scalar-relativistic r2SCAN gives the S + Sr system (two neutral atoms in free space) (lowest unrestricted SCF solution located) a Nα − Nβ at R = 0.5 Å of 2, a Nα − Nβ at R = 0.6 Å of 2, a Nα − Nβ at R = 0.7 Å of 2, a Nα − Nβ at R = 0.8 Å of 2, a Nα − Nβ at R = 0.9 Å of 2 and a Nα − Nβ at R = 1 Å of 2.

scalar-relativistic ωB97M-V predicts that an isolated pair of neutral Nb and Hg atoms (lowest electronic state found, spin-unrestricted) (remark: unlike r2SCAN's) has a Nα − Nβ at R = 0.4 Å of 3, a Nα − Nβ at R = 0.9 Å of 3 and a Nα − Nβ at R = 1 Å of 3.